Computed values

crystal & case & theory & remark & nuclear quadrupole coupling constant C_Q of ⁶⁷Zn [MHz] \\
\hline
melt-quenched amorphous InGaZnO$_4$ (quench rate 3 K/ps) & Zn atom (bonded to 4 O at 1.90 to 2.06 Å), defect-free, melt-quenched sample 1 & HSE06 on r2SCAN geometries & such values missed their lab check; a learned potential made the glass & -25.2 \\